Crystal, Symmetry, Case, Functional, Remark, Result
Pd2Ni3, R-3m, -, r2SCAN, -, average DOS within approximately ±0.2 eV of the Fermi level 1.204 states/eV per atom; spin polarization near the Fermi level -69.96 %; maximum site-projected spin moment 0.890 Bohr magnetons
Ti4PdS8, C2/m, "neutral S vacancy (site 2 of 3), 26-atom cell, from the pure elements", BEEF-vdW, doubtful: it includes the strain energy of another functional's geometry, formation enthalpy 2.35 eV
SrCu2Sn, R-3m, "(11-20) surface, 4.4 Å film", r2SCAN, -, conduction band minimum below the vacuum level 3.41 eV
Fr2ScAgCl6, Fm-3m, -, r2SCAN+SOC, -, directionally averaged hole effective mass (harmonic mean) 1.032 m₀
Hf₄RhPd₃, "Pm, no. 6", "Ni substitutional on Pd (site 2 of 3), 1 out of 12", PBEsol, -, average DOS within approximately ±0.4 eV of the Fermi level 0.764 states/eV per atom
HfTa₃Si₂, "Fmm2, no. 42", "neutral C at an interstitial site, vs. pure elements, 36 atoms/cell", r2SCAN, -, formation enthalpy 1.21 eV
LaOs₂B₂, "Fddd, no. 70", "neutral vacant B site, vs. pure elements, 30 atoms/cell", SG4, doubtful: it includes the strain energy of another functional's geometry, formation enthalpy 3.31 eV
Rb₂CuAuCl₂Br₄, "I4/mmm, no. 139", "Se substitutional on Br, 1 out of 12", HSE06, -, calculated ε(lowest unoccupied) − ε(highest occupied) 1.009 eV; net μ_spin per cell 1 Bohr magnetons; maximum site-projected spin moment 0.541 Bohr magnetons
Ag₄Pd₂InSb, "Immm, no. 71", -, HSE06, -, calculated E_gap 0.00 eV
Y2PtTe, R-3m, -, r2SCAN+SOC, doubtful: it includes the strain energy of another functional's geometry, E_form -1.43 eV per atom
ZrCuSiP, P4/nmm, "(100) surface, 5.3 Å film", LDA, doubtful: it includes the strain energy of another functional's geometry, surface formation energy 2.33 J/m^2
ζ′-Au₅Sn, -, "Ca substitutional on Au (next to 10 Au and 2 Sn), 1 out of 20", r2SCAN, doubtful: it includes the strain energy of another functional's geometry, ΔE_sub -1.94 eV
MgAgCuIn (110) surface, "F4̄3m, no. 216", 4.6 Å thick film, TM, doubtful: it includes the strain energy of another functional's geometry, surface formation energy 1.04 J/m^2
HfZr₂Co₃ (101̄0) surface, "P3̄m1, no. 164", 3.8 Å thick film, HSE06, doubtful: it includes the strain energy of another functional's geometry, surface formation energy 2.41 J/m^2
Ti₂GaC MAX phase, -, "W substitutional on Ti, 1 out of 16", WC, -, average DOS within approximately ±0.4 eV of the Fermi level 0.377 states/eV per atom
Zr₆N₅ (110) surface, "C2/m, no. 12", 4.6 Å thick film, r2SCAN+SOC, -, average DOS within approximately ±0.2 eV of the Fermi level 0.639 states/eV per atom
Ba₄Cu₃Zn, "Pmm2, no. 25", -, AM05, -, average DOS within approximately ±0.4 eV of the Fermi level 0.692 states/eV per atom
Ti₅Cu₃Al₂, "P3m1, no. 156", "neutral vacant Ti site (site 2 of 5), 40-atom supercell", r2SCAN, -, average outward displacement of the defect's nearest neighbors -0.055 Å; maximum host-atom displacement 0.174 Å
V₃W₅ (110) surface, "P4/mmm, no. 123", 8.7 Å thick film, r2SCAN, -, surface formation energy 3.28 J/m^2
HfTaSi, -, "slab model of the (001) surface, ≈7-Å-thick layer with the outermost Hf substituted by Zr, indices in the ordered crystal's lattice basis", LDA, -, calculated E_gap 0.00 eV
HfNbMn₂ (110) surface, "P4/mmm, no. 123", 8.7 Å thick film, PBEsol, -, ⟨d_NN⟩ 2.574 Å; height difference between the highest and lowest nuclei in the film 6.753 Å; minimum interatomic distance 2.511 Å
Co5Ni4Ag3, Cm, -, r2SCAN, doubtful: it relaxed to a cell whose proportions differ from the given one's by over 8%, net magnetization 1.03 Bohr magnetons per atom
MgAu₂Sn, "Fm3̄m, no. 225", -, PBEsol, -, volume per atom 19.0 Å³ per atom
ordered HfS₁.₆Se₀.₄, "C2/m, no. 12", "2D sheet, 2-layer-thick film", HSE06+D3(BJ), -, conduction band minimum below the vacuum level 4.90 eV